{"formula": "rock-salt thulium nitride", "xc": "WC", "net spin moment [μB/atom]": 1.0}